Q: What does r2SCAN+rVV10 give for the reaction Si-CH3 + H2 → Si-H + CH4 of one molecule with one Si-CH3 bond in carbon-doped oxide (SiCOH) with one CH3 for every three Si (amorphous Si30C10O55H30 model) (at one 1.84 Å bond picked for a low transition state, with the attacked Si bonded to 3 O and 1 C, and the leaving C to 3 H and 1 Si at angles of 109°, 110° and 115° to the bond) (remark: the glass is a bond-switching model; other bonds change too)?
A: The zero-point correction to the transition-state energy (relative to the free gas and the empty glass) is 0.14 eV.

Q: What does r2SCAN+rVV10 give for the reaction Zr-O + H2O → Zr-OH + H-O of one molecule with one Zr-O bond in amorphous phase of ZrO2 (at one 1.99 Å bond picked for a low transition state, with the attacked Zr bonded to 6 O, and the leaving O to 2 Zr at an angle of 119° to the bond) (remark: a learned potential made the glass; other bonds change too; rough, as the saddle's unstable mode wasn't resolved; the attacked bond doesn't fully break)?
A: The zero-point correction to the transition-state energy (relative to the free gas and the empty glass) is 0.05 eV.

Q: What does r2SCAN+rVV10 give for the reaction Ta-O + H2 → Ta-H + H-O of one molecule with one Ta-O bond in amorphous phase of Ta2O5 (at one 2.05 Å bond picked as typical, with the attacked Ta bonded to 6 O, and the leaving O to 3 Ta at angles of 108° and 124° to the bond) (remark: a learned potential made the glass; reducing the cations instead may be far more favourable; rough, as the saddle's unstable mode wasn't resolved; the attacked bond doesn't fully break; a higher saddle may lie on the way)?
A: The zero-point correction to the transition-state energy (relative to the free gas and the empty glass) is 0.16 eV.

Q: What does r2SCAN+rVV10 give for the reaction La-O + H2O → La-OH + H-O of one molecule with one La-O bond in amorphous phase of LaAlO3 (at one 2.48 Å bond picked as typical, with the attacked La bonded to 8 O, and the leaving O to 4 La at angles of 94°, 98° and 147° to the bond) (remark: a learned potential made the glass; other bonds change too; the attacked bond doesn't fully break)?
A: The zero-point correction to the transition-state energy (relative to the free gas and the empty glass) is 0.02 eV and the zero-point correction to the reaction energy (from the free gas and the empty glass) is 0.13 eV.

Q: What does r2SCAN+rVV10 give for the reaction B-N + H2 → B-H + H-N of one molecule with one B-N bond in sp²-bonded amorphous BN (at one 1.45 Å bond picked as typical, with the attacked B bonded to 3 N, and the leaving N to 3 B at angles of 116° and 130° to the bond) (remark: the glass is a bond-switching model; the attacked bond doesn't fully break)?
A: The zero-point correction to the transition-state energy (relative to the free gas and the empty glass) is 0.17 eV and the zero-point correction to the reaction energy (from the free gas and the empty glass) is 0.33 eV.

Q: What does r2SCAN+rVV10 give for the reaction Si-O + HBr → Si-Br + H-O of one molecule with one Si-O bond in PSG with a cation fraction P/(P + Si) of 1/9 (model Si32P4O74) (at one 1.63 Å bond picked for a low product, with the attacked Si bonded to 4 O, and the leaving O to 2 Si at an angle of 137° to the bond) (remark: the glass is a bond-switching model; rough, as the saddle's unstable mode wasn't resolved)?
A: The zero-point correction to the transition-state energy (relative to the free gas and the empty glass) is 0.11 eV.

Q: What does r2SCAN+rVV10 give for the ligand transfer F* + AlCl(CH3)2 → Cl* + AlF(CH3)2, which hands Cl to a top Hf atom (originally bonded to 6 F) on amorphous-phase HfF4 (1.39 nm² cell) (remark: one site of one small amorphous model)?
A: The zero-point correction to the transition-state energy (relative to the separated reactants) is 0.04 eV and the zero-point correction to the reaction energy (from the separated reactants to the separated products) is 0.00 eV.

Q: What does r2SCAN+rVV10 give for the reaction Si-N + H2S → Si-SH + H-N of one molecule with one Si-N bond in amorphous SiN:H containing 20 at.% hydrogen (modeled as Si44N62H26) (at one 1.75 Å bond picked as typical, with the attacked Si bonded to 4 N, and the leaving N to 3 Si at angles of 112° and 124° to the bond) (remark: the glass is a bond-switching model; other bonds change too; the attacked bond doesn't fully break)?
A: The zero-point correction to the transition-state energy (relative to the free gas and the empty glass) is 0.07 eV and the zero-point correction to the reaction energy (from the free gas and the empty glass) is 0.21 eV.

Task: estimate the r2SCAN+rVV10 result for the reaction Si-O + NH3 → Si-NH2 + H-O of one molecule with one Si-O bond in H-free amorphous silicon oxycarbide with 9 at.% C (Si42C10O64 model) (at one 1.66 Å bond picked as typical, with the attacked Si bonded to 3 O and 1 C, and the leaving O to 2 Si at an angle of 129° to the bond) (remark: the glass is a bond-switching model).
Answer: zero-point correction to the transition-state energy (relative to the free gas and the empty glass) 0.09 eV and zero-point correction to the reaction energy (from the free gas and the empty glass) 0.10 eV

Task: estimate the r2SCAN+rVV10 result for the reaction La-O + H2O → La-OH + H-O of one molecule with one La-O bond in amorphous phase of La2Si2O7 (at one 2.75 Å bond picked for a low transition state, with the attacked La bonded to 8 O, and the leaving O to 1 Si and 2 La at angles of 92° and 98° to the bond) (remark: a learned potential made the glass; other bonds change too; rough, as the saddle's unstable mode wasn't resolved; the attacked bond doesn't fully break; the product is barely a minimum).
Answer: zero-point correction to the transition-state energy (relative to the free gas and the empty glass) 0.02 eV

Q: What does r2SCAN+rVV10 give for the reaction O-SiMe2(NMe2)* + O3 → O-SiMe2(NMeCH2-OOOH)* (oxidant's insertion; following O-H* + SiMe2(NMe2)2 → O-SiMe2(NMe2)* + HNMe2; the grafted Si is bonded to one O of the surface) on α-cristobalite SiO2(101) terminated by 4.9 non-geminal single silanol groups per nm² (1.63 nm² cell)?
A: The zero-point correction to the transition-state energy (relative to the separated reactants) is -0.07 eV and the zero-point correction to the reaction energy (from the separated reactants to the product) is 0.12 eV.

Q: What does r2SCAN+rVV10 give for the reaction Si-OH + HF → Si-F + H2O of one molecule with one Si-OH bond in amorphous SiO2 with one OH group to six Si (modelled as Si36O75H6) (at one 1.6 Å bond picked for a low product, with the attacked Si bonded to 4 O, and the leaving O to 1 H and 1 Si at an angle of 118° to the bond) (remark: the glass is a bond-switching model; the highest of 2 saddles)?
A: The zero-point correction to the transition-state energy (relative to the free gas and the empty glass) is 0.03 eV.

Task: estimate the r2SCAN+rVV10 result for the reaction O-AlMe2* + O3 → O-AlMe(CH2-OOOH)* (oxidant's insertion; following O-H* + AlMe3 → O-AlMe2* + CH4; the grafted Al is bonded to one O and one OH of the surface) on hydroxylated α-Al2O3(0001), with 15.3 bridging OH per nm² (1.37 nm² cell).
Answer: zero-point correction to the transition-state energy (relative to the separated reactants) -0.13 eV

Task: estimate the r2SCAN+rVV10 result for the reaction Y-O + H2O → Y-OH + H-O of one molecule with one Y-O bond in amorphous Y2Si2O7 (at one 2.37 Å bond picked as typical, with the attacked Y bonded to 7 O, and the leaving O to 1 Si and 2 Y at angles of 87° and 129° to the bond) (remark: a learned potential made the glass; other bonds change too; rough, as the saddle's unstable mode wasn't resolved; the attacked bond doesn't fully break).
Answer: zero-point correction to the transition-state energy (relative to the free gas and the empty glass) 0.06 eV

Task: estimate the r2SCAN+rVV10 result for the reaction Ca-O + H2O → Ca-OH + H-O of one molecule with one Ca-O bond in amorphous phase of CaMgSi2O6 (at one 2.36 Å bond picked as typical, with the attacked Ca bonded to 6 O, and the leaving O to 1 Si, 1 Mg and 1 Ca at angles of 104° and 129° to the bond) (remark: a learned potential made the glass; other bonds change too; the attacked bond doesn't fully break).
Answer: zero-point correction to the transition-state energy (relative to the free gas and the empty glass) 0.09 eV and zero-point correction to the reaction energy (from the free gas and the empty glass) 0.11 eV

Task: estimate the r2SCAN+rVV10 result for the reaction C5H13O3Si* + H2 → C5H14O3Si + H* at a full inhibitor layer of trimethoxy(propyl)silane (bound by Si(nPr)(OMe)3 + H* → SiC5H13O2* + CH4O; 2.0 per nm²) on amorphous TiO2 with 4.1 OH per nm² (1.46 nm² cell) (remark: one patch of a glass that a learned potential made).
Answer: zero-point correction to the transition-state energy (relative to the separated reactants) 0.19 eV

Task: estimate the r2SCAN+rVV10 result for the reaction Si-CH3 + H2S → Si-SH + CH4 of one molecule with one Si-CH3 bond in hydrogenated amorphous SiCN with 39 atomic percent hydrogen (simulated as Si36N22C28H54) (at one 1.87 Å bond picked for a low transition state, with the attacked Si bonded to 1 N and 3 C, and the leaving C to 3 H and 1 Si at angles of 111°, 111° and 112° to the bond) (remark: the glass is a bond-switching model; the highest of 2 saddles; a higher saddle may lie on the way).
Answer: zero-point correction to the transition-state energy (relative to the free gas and the empty glass) 0.00 eV

Q: What does r2SCAN+rVV10 give for the reaction Si-H + H2 → Si-H + H2 of one molecule with one Si-H bond in amorphous hydrogenated silicon carbide (a-SiC:H) containing 42 at.% hydrogen (Si40C44H60 model) (at one 1.5 Å bond picked for a low product, with the attacked Si bonded to 1 H and 3 C, and the leaving H to 1 Si) (remark: the glass is a bond-switching model; other bonds change too)?
A: The zero-point correction to the transition-state energy (relative to the free gas and the empty glass) is 0.09 eV.

Task: estimate the r2SCAN+rVV10 result for the reaction Si-Si + NH3 → Si-NH2 + H-Si of one molecule with one Si-Si bond in amorphous SiOₓ with x = 1.5 (modelled as Si44O66) (at one 2.36 Å bond picked for a low product, with the attacked Si bonded to 2 O and 2 Si, and the leaving Si to 2 O and 2 Si at angles of 97°, 115° and 117° to the bond) (remark: the glass is a bond-switching model; other bonds change too).
Answer: zero-point correction to the transition-state energy (relative to the free gas and the empty glass) -0.03 eV

Task: estimate the r2SCAN+rVV10 result for the reaction Al-O + H2O → Al-OH + H-O of one molecule with one Al-O bond in amorphous HfAl2O5 (at one 1.71 Å bond picked for a low transition state, with the attacked Al bonded to 4 O, and the leaving O to 2 Al and 1 Hf at angles of 123° and 128° to the bond) (remark: a learned potential made the glass; other bonds change too; the attacked bond doesn't fully break).
Answer: zero-point correction to the transition-state energy (relative to the free gas and the empty glass) 0.03 eV and zero-point correction to the reaction energy (from the free gas and the empty glass) 0.13 eV

Task: estimate the r2SCAN+rVV10 result for the etch step (*N)ZrF3 + HF(g) → *NH + ZrF4(g) (HF breaking the last Zr-N back bond; once the site has reacted with 2 HF; Zr in place of the reacting Si atom; the site also has a dative bond to *NH2) on (0001) surface of β-Si3N4 terminated by NH2 (6.0 nm⁻²) and NH (6.0 nm⁻²) (1.50 nm² cell).
Answer: zero-point correction to the transition-state energy (relative to the separated reactants) 0.03 eV and zero-point correction to the reaction energy (from the separated reactants to the separated products) 0.05 eV

Q: What does r2SCAN+rVV10 give for the reaction Ge-S + H2O → Ge-OH + H-S of one molecule with one Ge-S bond in amorphous phase of GeS2 (at one 2.15 Å bond picked for a low transition state, with the attacked Ge bonded to 3 S, and the leaving S to 2 Ge at an angle of 105° to the bond) (remark: a learned potential made the glass; the attacked bond doesn't fully break)?
A: The zero-point correction to the transition-state energy (relative to the free gas and the empty glass) is -0.06 eV and the zero-point correction to the reaction energy (from the free gas and the empty glass) is 0.01 eV.

Task: estimate the r2SCAN+rVV10 result for the reaction Si-O + NH3 → Si-NH2 + H-O of one molecule with one Si-O bond in amorphous phase of Al2SiO5 (at one 1.61 Å bond picked for a low transition state, with the attacked Si bonded to 4 O, and the leaving O to 1 Si and 1 Al at an angle of 122° to the bond) (remark: a learned potential made the glass; other bonds change too; rough, as the saddle's unstable mode wasn't resolved; the attacked bond doesn't fully break).
Answer: zero-point correction to the transition-state energy (relative to the free gas and the empty glass) 0.09 eV

Task: estimate the r2SCAN+rVV10 result for the reaction C6H6N* + H2O → aniline + OH* at a full inhibitor layer of aniline (bound by aniline + OH* → C6H6N* + H2O; 3.6 per nm²) on (0001) surface of wurtzite CoO bearing 5.7 bridging OH groups per square nanometre, representing cobalt native oxide (1.40 nm² cell).
Answer: zero-point correction to the transition-state energy (relative to the separated reactants) 0.03 eV

Task: estimate the r2SCAN+rVV10 result for the reaction Si-Si + H2O → Si-OH + H-Si of one molecule with one Si-Si bond in a-Si:H with 10 at.% H (H12Si108 model) (at one 2.34 Å bond picked as typical, with the attacked Si bonded to 4 Si, and the leaving Si to 4 Si at angles of 106°, 106° and 109° to the bond) (remark: a learned potential made the glass; other bonds change too; some cells of the glass have a lower form; the highest of 2 saddles; a higher saddle may lie on the way).
Answer: zero-point correction to the transition-state energy (relative to the free gas and the empty glass) -0.10 eV

Q: What does r2SCAN+rVV10 give for the etch step (*Si)SiCl3 + Cl(g) → *Si• + SiCl4(g) (Cl• breaking the last Si-Si back bond) on Si(111) with one H bonded to every outermost Si atom (1.15 nm² cell) (remark: the saddle covers only part of the step; the saddle may be that of another motion; without the halogen atom's spin-orbit coupling)?
A: The zero-point correction to the transition-state energy (relative to the separated reactants) is 0.01 eV.

Q: What does r2SCAN+rVV10 give for the reaction Al-N + H2 → Al-H + H-N of one molecule with one Al-N bond in amorphous phase of AlN (at one 1.9 Å bond picked as typical, with the attacked Al bonded to 4 N, and the leaving N to 4 Al at angles of 112°, 116° and 121° to the bond) (remark: a learned potential made the glass; the attacked bond doesn't fully break)?
A: The zero-point correction to the transition-state energy (relative to the free gas and the empty glass) is 0.12 eV.

Q: What does r2SCAN+rVV10 give for the reaction C4H11OSi* + H2O → SiMe3(OMe) + OH* at a full inhibitor layer of methoxytrimethylsilane (bound by SiMe3(OMe) → SiC4H11O* + ½ H2; 2.5 per nm²) on clean ruthenium (0001) surface (1.57 nm² cell) (remark: some of the layer's molecules broke further as it was packed)?
A: The zero-point correction to the transition-state energy (relative to the separated reactants) is -0.04 eV.

Q: What does r2SCAN+rVV10 give for the reaction Si-O + NH3 → Si-NH2 + H-O of one molecule with one Si-O bond in amorphous Si2N2O (at one 1.67 Å bond picked for a low product, with the attacked Si bonded to 2 O and 2 N, and the leaving O to 2 Si at an angle of 89° to the bond) (remark: a learned potential made the glass; a higher saddle may lie on the way)?
A: The zero-point correction to the transition-state energy (relative to the free gas and the empty glass) is 0.02 eV.

Task: estimate the r2SCAN+rVV10 result for the reaction Si-O + NH3 → Si-NH2 + H-O of one molecule with one Si-O bond in a-SiOCN (11 at.% H, Si40O40N18C10H14 supercell) (at one 1.68 Å bond picked for a low transition state, with the attacked Si bonded to 2 O, 1 N and 1 C, and the leaving O to 2 Si at an angle of 153° to the bond) (remark: the glass is a bond-switching model; the highest of 2 saddles).
Answer: zero-point correction to the transition-state energy (relative to the free gas and the empty glass) 0.12 eV

Q: What does r2SCAN+rVV10 give for the reaction Si-N + NH3 → Si-NH2 + H-N of one molecule with one Si-N bond in Si52N56H16 model of Si-rich a-SiN:H with 13% hydrogen content (at one 1.75 Å bond picked for a low transition state, with the attacked Si bonded to 3 N and 1 Si, and the leaving N to 1 H and 2 Si at angles of 109° and 123° to the bond) (remark: the glass is a bond-switching model; the attacked bond doesn't fully break)?
A: The zero-point correction to the transition-state energy (relative to the free gas and the empty glass) is 0.00 eV and the zero-point correction to the reaction energy (from the free gas and the empty glass) is 0.13 eV.

Task: estimate the r2SCAN+rVV10 result for the reaction O-H* + SiHCl3 → O-SiHCl2* + HCl (first ligand exchange) on amorphous InGaZnO4 with 6.9 OH per nm² (1.16 nm² cell) (remark: one patch of a glass that a learned potential made).
Answer: zero-point correction to the transition-state energy (relative to the separated reactants) 0.02 eV and zero-point correction to the reaction energy (from the separated reactants to the separated products) -0.09 eV